Simulation summary

[WC] As₃K₄PRb₈ (Imm2) (remark: doubtful: the gap is so narrow that the bands may be crossed or inverted): calculated energy band gap = 0.0 eV
[DFT (LDA)] gamma-BrH₄N, sheet, layer count 1: calculated energy band gap = 4.7 eV
[DFT-PBEsol] RuPd2Pt6 (Immm): calculated energy band gap = 0.0 eV
[DFT-HSE06] stannite CdCu₂SiTe₄: calculated energy band gap = 1.3 eV
[HSE03] Au₃Mg₂SnSr₃ (Amm2): calculated energy band gap = 0.0 eV
[DFT-HSE06] AgGdSi (10-10) (P-62m), 12.1 Å thick film: calculated energy band gap = 0.0 eV
[HISS] MnNb₅ (1 0 1) (P4/mmm), 9.1 Å thick film: calculated energy band gap = 0.0 eV
[HSE12] GaP (0 0 1) (P4₂/mnm), 7.7 Å thick film: calculated energy band gap = 2.5 eV [measured: bulk GaP (phase not stated): band gap = 2.26 eV (near room temperature)]
[rMS-RPBEl] Fe₄NiPd₂Pt₂, (100) film, ca. 11 Å thick, in the ordered crystal's own setting: calculated energy band gap = 0.0 eV
[DFT-HSE06] HIOPb (C2/m): calculated energy band gap = 3.0 eV
[DFT-HSE06] LiO₂Sb (P2₁/m): calculated energy band gap = 4.2 eV
[DFT-HSE06] CsCl-type CdTm: calculated energy band gap = 0.0 eV